Simulation summary

1. 3C-SiC (F-43m), Rh_Si center, charge state +1, free-carrier scattering neglected, defect concentration 1 × 10²⁰ cm⁻³: r2SCAN + T-matrix and Boltzmann transport (remark: this method missed its lab check on dopants that give free carriers; the defect's scattering is probably a little low; may not be converged in the phonon mesh) phonon thermal conductivity at 300 K with defect-induced force-constant changes but no mass difference 354 W/(m·K)